First-principles data

amorphous Si₃N₄ with 4.3×10¹⁴ cm⁻² NH₂ and 4.3×10¹⁴ cm⁻² NH, Mo(CO)6 adsorbed on a full inhibitor layer of pivalic acid (bound by tBuCOOH + NH2* → C5H9O2* + NH3; 3.4 per nm²), less one molecule per cell,, simulation cell cross-section 1.16 nm²
functional: ωB97M-V//r2SCAN+rVV10
remark: not checked against measurements; one patch of a glass that a learned potential made; the slab has a lower form
energy of molecular adsorption, with negative values meaning bound: -0.66 eV

monoclinic InGaZnO₄ (P2/m), Re_Ga, cation-ordered structure, total magnetic moment 0 μB for q = +4 and 1 μB for q = +3
functional: DD-r2SCAN
remark: an unsure charge correction
generalized coordinate change ΔQ, charge states +4/+3: 4.77 amu^½ Å
largest atomic displacement between the +4 and +3 charge states: 0.42 angstrom

amorphous HfO2 with 6.7 F per nm², band of the antisymmetric Hf-O stretch of O bonded to three Hf (mixed with the Hf-F stretch of F bonded to Hf; skeletal bend at Hf bonded to F and five O; one mode per cell), 1.2 nm² cell
functional: r2SCAN+rVV10
remark: one small patch, and a learned potential made the glass
mean bond length ⟨r⟩ of the stretching bonds: 1.962 angstrom
Cartesian interatomic force constant along the bond: 16.5 eV/Å²
share of the assigned vibration in the band: 37 %

m-ZrO₂, W_Zr, net spin moment: 0 μB for charge +2, 1 μB for charge +1
functional: DD-r2SCAN
remark: the host also self-traps holes; such barriers missed their lab check, and real ones can be far lower
classical hole-capture energy barrier from the crossing of the configuration-coordinate curves, initial charge +1: 1.70 eV
Eb (Marcus), hole capture, q = +1: 1.40 eV

amorphous In-Zn oxide (In:Zn = 1:5), O atom (neighbours Zn at 1.87 Å (which has 3 O), Zn at 1.93 Å (3 O), Zn at 2.00 Å (4 O); 3.11 Å from the defect) at an O vacancy (charge +1; the missing O was bonded to 4 Zn; nearest metals Zn at 1.9 Å, Zn at 1.9 Å, Zn at 2.0 Å, Zn at 2.1 Å and Zn at 3.5 Å)
functional: HSE06 on r2SCAN geometries
remark: a learned potential made the glass; it may ionize in a larger cell; this form is never the stable one in HSE06
site-projected s spin magnetisation (PAW sphere): 0.007 electrons
p component of the local spin magnetization in the PAW sphere: 0.053 electrons

4H-SiC (P6₃mc), W_Si, 4H polytype, charge -1, spin 3/2, on the hexagonal site of Si, about C3v symmetry, nucleus: Si with 4 C at 1.85 to 1.90 Å, 3.13 Å from the atom with the most spin, mean of 3 alike
functional: r2SCAN on HSE06 geometries
Voronoi atomic spin population ρ: 0.035 electrons

alpha-cristobalite SiO₂ (101) surface, single silanol coverage 4.9 /nm², reaction O-Zr(C5H5)(NMe2)2* → O-ZrH(C5H5)(NMe2)* + MeN=CH2 (β-hydride elimination; following O-H* + ZrCp(NMe2)3 → O-Zr(C5H5)(NMe2)2* + HNMe2; the grafted Zr is bonded to one O of the surface), periodic surface cell, 1.63 nm²
functional: r2SCAN+rVV10
remark: not checked against measurements
Ea: 2.01 eV
reverse barrier from the adsorbed products: 0.26 eV
overall barrier height, largest energy difference between any state and a later, higher one, counting desorption: 2.45 eV

short-circuited MoN(0001)/Ga₀.₆₇Sc₀.₃₃N(0001)/MoN(0001) capacitor with a wurtzite film and Mo-terminated electrodes, 8 cation planes thick, ordered alloy with zigzag chains of the rarer cation, NiAs-type MoN strained to fit the film, single domain, at the interface that the polarization points away from
functional: r2SCAN+rVV10
remark: not checked against measurements; an interface reacted
density of atomic contacts across the interface between film-side N and electrode-side Mo: 31.7 per nm²
shortest contact distance between film N and electrode Mo atoms: 2.04 angstrom
mean contact distance between the film's nitrogen and the electrode's molybdenum atoms: 2.10 angstrom
density of atomic contacts across the interface between film-side Ga and electrode-side Mo: 14.1 per nm²
shortest contact distance between film Ga and electrode Mo atoms: 2.66 angstrom
mean contact distance between the film's gallium and the electrode's molybdenum atoms: 2.81 angstrom

amorphous hydrogenated silicon nitride (SiN:H) with 20 atomic percent hydrogen (simulation cell Si₄₄N₆₂H₂₆), reaction Si-H + H2S → Si-SH + H2 of one molecule with one Si-H bond, at one 1.48 Å bond picked as typical, with the attacked Si bonded to 2 H and 2 N, and the leaving H to 1 Si, in the product
functional: r2SCAN+rVV10
remark: the glass is a bond-switching model
net Bader charge of the silicon atom under attack: 2.87 e
net atomic charge of the molecule's S from Bader analysis: -0.93 e

Bi3Se4 (R-3m), r2SCAN structure
functional: DFT-r2SCAN
remark: without dispersion, so weakly bound layers or chains may lie too far apart
Sharvin conductance per unit area through the (0001) plane: 0.104 ×10¹⁵ S/m²
Sharvin conductance per unit area through the (101̄0) plane: 0.262 ×10¹⁵ S/m²
Sharvin conductance per unit area through the (112̄0) plane: 0.273 ×10¹⁵ S/m²
Sharvin conductance per unit area through the (101̄1) plane: 0.260 ×10¹⁵ S/m²

InGaZnO4 (R3m) with Si on 11.1% of the In sites (1.4×10²¹ cm⁻³), crystal with Ga and Zn in separate layers, periodic array of neutral dopants, at the undoped r2SCAN lattice, no spin-orbit coupling
functional: LAK on r2SCAN geometries
remark: the same calculation in HSE06 missed its lab check
c-axis optical effective mass of the undoped host at the same electron density in the rigid-band approximation: 0.518 mₑ
Drude effective mass transverse to the c axis of the dopant-free host with the same number of electrons in rigid bands: 0.444 mₑ

third intermediate in the aqueous cleavage of the Si-N bond of SiF3-NHSiH3 (a cluster model of silicon nitride) by water (helped by NH4⁺), 3 further explicit waters, etchant at 1 mol/L, associative path; at this point: adduct
functional: B3LYP-D4/C-PCM
length of the Si–N bond to the leaving group: 1.962 angstrom
Si–O bond distance (new bond): 1.638 angstrom
bond angle between the newly attached and departing groups: 88 deg

dissociation of adsorbed SiH₂OH into SiHOH* and H* on Si-terminated t-MoSi₂(112) (tetragonal)
functional: RPBE//rev-vdW-DF2
remark: the barrier may be too low, as DFT didn't follow the whole path
intrinsic activation energy of the surface step, from the adsorbed reactant: 0.61 eV

β-Ga₂O₃ (space group C2/m) doped with 1.6×10²¹ cm⁻³ Mo (4.17% substitution on the Ga sublattice), charge-neutral periodic doping, site bonded to 6 oxygen atoms, cell fixed to the undoped r2SCAN lattice, no spin-orbit interaction
functional: TASK on r2SCAN geometries
remark: not checked against measurements; one dopant per cell can't show mixed charge states
number of itinerant carriers in the host bands per dopant: 0.00

reaction Cu(dmap)2* → Cu(CH3N(CH3)CH2C(CH3)O)(dmap)* + H* on Al-terminated θ-CuAl2(001) precovered with 1.6 dmap per nm², 1.83 nm² cell, dmap: 1-dimethylamino-2-propoxide
functional: rev-vdW-DF2
remark: the layer rearranges into a higher form than its reference, and a lower one may exist
carbon-hydrogen distance in the activated complex (bond being broken): 1.98 angstrom
imaginary frequency of the transition state (magnitude, rigid slab): 578 1/cm
net adsorbate charge at the transition state from Bader analysis: -2.79 e
ZPE(TS) − ZPE(reactant state): -0.23 eV

fluorinated (0001)-oriented alpha-phase Al₂O₃, fluorine areal density 15.3×10¹⁴ cm⁻², reaction Al(CH3)3* → Al vacancy + Al(CH3)3(g) at a top Al atom (originally bonded to 3 O and 3 F), 1.37 nm^2 surface supercell
functional: rev-vdW-DF2//r2SCAN+rVV10
remark: not checked against measurements
energy to desorb the etch product: 0.52 eV